First-principles data

Sr4As2O (I4/mmm) was studied in r2SCAN, of the electrons alone, at long wavelengths, where its optical anisotropy Δn equals 0.091 and its refractive index n equals 2.591.